First-principles data

Within BEEF-vdW, Ta₂MnCuPt₁₂ in I4/mmm, tetragonal (remark: doubtful: it includes the strain energy of another functional's geometry) is found to have an alloy formation enthalpy from the P4/mmm parent compounds TaMnPt₆ and TaCuPt₆ of 1.222 meV atom⁻¹. Within r2SCAN+rVV10, a (112̄0)-oriented BaPdNiZn surface in R3m, rhombohedral (6.5 Å slab) is found to have a density of states within about 0.2 eV of the Fermi energy of 0.607 states/eV per atom. Within r2SCAN meta-GGA, ZrMn₆AlInSn₄ in P6̄m2, hexagonal is found to have a density of states within about 0.4 eV of the Fermi energy of 0.602 states/eV per atom, a spin polarization near E_F of -36.02 %, a highest spin moment of any atom of 3.684 μ_B and an alloy formation enthalpy from the P6̄m2 parent compounds ZrMn₆AlSn₅ and ZrMn₆AlIn₅ of -15.11 meV atom⁻¹. A neutral O interstitial in La3Zn2Sn2 in Immm (35-atom cell, from the pure elements) was studied in r2SCAN+D3(BJ), where its formation enthalpy equals -5.08 eV.